With r2SCAN, we obtain for Ba4CrPa3O12 in Im-3m a Cr–O nearest-neighbor distance of 2.09 Å, a Pa–O nearest-neighbor distance of 2.17 Å and a Ba–O nearest-neighbor distance of 3.07 Å. With r2SCAN, we obtain for Ca2RhPt4Ge3 in P-4m2 an occupation n_4p per Ge atom of 3.0 and an occupied Ge 4p band center relative to the Fermi level of -4.15 eV.